rhombohedral Rh$_3$La$_2$Si in R$\bar{3}$m, #166 | r2SCAN | field gradient Vzz (Si) -1.03 ×10²¹ V/m² | field gradient's asymmetry (Si) 0.00
rhombohedral Sn$_2$Ag$_4$Se$_5$ in R$\bar{3}$m, #166 | r2SCAN+rVV10 | formation energy -0.16 eV per atom
monoclinic FeSrGe$_2$ in P2$_1$/m, #11 | r2SCAN | mean Bader basin volume (Sr) 18.8 Å³ | mean Bader basin volume (Fe) 15.6 Å³ | mean Bader basin volume (Ge) 24.6 Å³
NbNiSb in Pnma | r2SCAN | formation energy -0.27 eV per atom